## CuGe2SSe2 (P3m1)
SOGGA11 results
heat of formation: -0.2 eV per atom

## Cs2AgSnBr5Cl (I4mm)
LDA results
heat of formation: -1.5 eV per atom

## Tb2V2Hg (P2/m)
PBE results
V/N: 23 A^3/atom

## W2Mo2S5Te3 (P3m1), -1.6% uniaxial deformation along [11-20]
BEEF-vdW results
V/N: 22 A^3/atom

## InScPt2Ga2 intermetallic (P-3m1), at a pressure of 5 GPa
MS-PBEl results
remark: doubtful: the cell may not be fully relaxed
density of electronic states g(E) within roughly 0.2 eV on either side of the Fermi level: 0.406 states/eV per atom

## C4H10S (P1)
DD-PBE0 results
calculated smallest valence-to-conduction band gap at the same k-point: 7.214 eV

## Sc2HfNiCu2Al3 (Amm2), +1.2% equibiaxial strain in (001)
PET-OMat-S (machine-learned potential) results
V/N: 17 A^3/atom

## Cd2Al2S2Se3 (P-3m1), on the lattice of Mg2Al2S2Se3
AK13 results
effective mass of electrons: 0.38 m₀

## SnCd3SeTe3 (R3m)
HSE06 results
calculated smallest valence-to-conduction band gap at the same k-point: 1.802 eV

## Nb5Ir4Pd (P4/mmm), -2% uniaxial strain along [001]
MS0 results
density of electronic states g(E) within roughly 0.2 eV on either side of the Fermi level: 0.778 states/eV per atom

## Pb5Se2I6 (C2/m)
HSE06 results
calculated energy band gap: 2.2 eV

## IrGa4Al intermetallic (I4/mcm), -2.4% equibiaxial strain in (001)
PET-MAD-S 1.6 (machine-learned potential) results
energy difference ΔE with respect to the unstrained lattice: 12.39 meV atom⁻¹
average in-plane stress (tensile positive): -5.156 GPa

## Ca2CoPt3 intermetallic (R-3m)
r2SCAN results
remark: not the ground state
heat of formation: -0.8 eV per atom

## MnNi2 intermetallic (P21/m), +1.5% uniaxial deformation along [100]
PBEsol results
magnetic moment per atom: 0.0 μB per atom

## zirconium iridium silicide (ZrIr2Si) (Cmcm), -2.25% (010) biaxial strain, out-of-plane dimension fixed
PET-OMat-S (machine-learned potential) results
energy difference ΔE with respect to the unstrained lattice: 29.13 meV atom⁻¹
average in-plane stress (tensile positive): -13.98 GPa

## lead tin cadmium telluride (PbSn2Cd2Te5) (I4mm)
PET-OMat-S (machine-learned potential) results
heat of formation: -0.3 eV per atom